First-principles data

Task: estimate the r2SCAN + T-matrix and Boltzmann transport result for Sn incorporated on the P sublattice (SnP) in zinc blende AlP (1 × 10^20 defects per cm^3, each with charge +1 and 2 unpaired electrons, no phonon scattering by free carriers) (remark: this method missed its lab check on dopants that give free carriers; the defect's scattering is probably a little low; leaves out scattering by the defect's spin or reorientation; rough, as its electronic state depends on the k-points).
Answer: phonon thermal conductivity at 200 K 36.0 W m⁻¹ K⁻¹, phonon thermal conductivity at 400 K 24.0 W m⁻¹ K⁻¹ and phonon thermal conductivity at 600 K 18.4 W m⁻¹ K⁻¹